Formula & Space group & System & expt. & Functional & Remark & Result \\
\hline
Sc6InAgZn4 & I4/mmm & - & - & DFT (LDA) & - & density of states within about 0.4 eV of the Fermi level 0.891 states/eV per atom \\
Re1 S5 Te1 W2 & Cm & - & - & MS1 & - & density of states within about 0.2 eV of the Fermi level 0.500 states/eV per atom \\
CsYSnCl$_{6}$ & P312, no. 149 & -0.75% biaxial strain in the (0001) plane & - & mBEEF & - & volume 38 Å³/atom \\
BaZnO2 & Cmcm & - & - & DFT (r2SCAN) & - & highest zone-centre vibration of the computed cell 656.3 cm⁻¹ \\
TaIr$_{2}$Cu & I4/mmm, no. 139 & +1.6% biaxial strain in the (001) plane & - & r²SCAN+SOC & - & volume 15 Å³/atom \\
Heusler TiCo$_{2}$Si & - & - & - & HSE12 & doubtful & density of states within about 0.2 eV of the Fermi level 0.095 states/eV per atom; spin polarisation near the Fermi level 99.96 %; largest spin moment on one atom 1.421 μB \\
CsBaSrO$_{6}$I & R3, no. 146 & - & - & DFT (r2SCAN) & doubtful; without LO-TO splitting & highest zone-center phonon 696 cm-1 \\
CaIn$_{3}$ & Pm$\bar{3}$m, no. 221 & - & - & DFT (r2SCAN) & - & formation energy -0.4 eV/atom \\
ruthenium diboride & Pmmn, no. 59 & +1% biaxial strain in the (100) plane & - & rev-vdW-DF2 & - & density of states within about 0.2 eV of the Fermi level 0.214 states/eV per atom; energy relative to the unstrained cell 3.504 meV/atom; mean in-plane stress, positive in tension 6.465 GPa \\
MnGaGe & P4/nmm, no. 129 & - & ordered moment 1.66 μB (Cu2Sb type, for Mn, M(I) site) & HSE12s & - & density of states within about 0.2 eV of the Fermi level 0.250 states/eV per atom; spin polarisation near the Fermi level 16.42 %; largest spin moment on one atom 4.413 μB \\
La3AuS6 & P-1 & - & - & PBE0 & without LO-TO splitting & highest zone-center phonon 351 cm-1 \\
hexagonal diamond elemental silicon & - & -1% uniaxial strain along [0001] & - & GFN1-xTB (tight binding) & - & energy relative to the unstrained cell 1.070 meV/atom; uniaxial stress, positive in tension -1.557 GPa \\
In$_{4}$GaP$_{4}$As & I$\bar{4}$m2, no. 119 & at 1 GPa & - & GFN1-xTB (tight binding) & - & lowest optical phonon at the zone centre (negative if imaginary) 24.88 cm⁻¹ \\
MoGeSi & C2/m, no. 12 & - & - & DFT-PBEsol & - & volume 14 Å³/atom \\
FrRb$_{2}$TaO$_{4}$ & I$\bar{4}$2m, no. 121 & - & - & hybrid DFT (HSE06) & - & volume 24 Å³/atom \\
Mg$_{2}$BeBN$_{3}$ & P6$_{3}$/mmc, no. 194 & - & - & DFT-PBEsol & - & calculated smallest direct gap 2.940 eV \\
CoPt$_{2}$Ni & P4/mmm, no. 123 & - & - & DFT (LDA) & - & formation energy -0.1 eV/atom \\
AlNb$_{2}$MoW$_{2}$ & C2/m, no. 12 & - & - & PET-MAD-S 1.6 (machine-learned potential) & - & shear modulus (Hill average) 71.24 GPa; Young's modulus (Hill average) 189.5 GPa; highest zone-centre vibration of the computed cell 327.0 cm⁻¹; energy of mixing from AlNb2Mo3 and AlNb2W3 in the Cmmm structure 9.268 meV/atom; Poisson's ratio (Hill average) 0.330; longitudinal speed of sound in a polycrystal 4.943 km/s \\
ordered Mg$_{0.25}$Cd$_{0.75}$Te & Pmm2, no. 25 & - & - & DFT (r2SCAN) & - & formation energy -0.7 eV/atom \\
Cu$_{2}$MnZrSe$_{4}$ & Fmm2, no. 42 & - & - & DFT (r2SCAN) & - & formation energy -0.8 eV/atom \\
Cd$_{3}$HgSTe$_{3}$ & P3m1, no. 156 & -1.5% uniaxial strain along [11-20] & - & Stillinger-Weber (force field) & - & energy relative to the unstrained cell 1.270 meV/atom; uniaxial stress, positive in tension -0.855 GPa \\
Fe$_{2}$Co & P$\bar{3}$m1, no. 164 & - & - & hybrid DFT (HSE06) & without LO-TO splitting & highest zone-center phonon 302 cm-1 \\
Sn$_{4}$CGe$_{3}$ & P3m1, no. 156 & - & - & PET-OMAD-S (machine-learned potential) & without LO-TO splitting & highest zone-center phonon 502 cm-1 \\
Ta$_{4}$Pd$_{5}$Pt & Cmmm, no. 65 & - & - & MACE-MPA-0 (machine-learned potential) & - & bulk modulus 196 GPa \\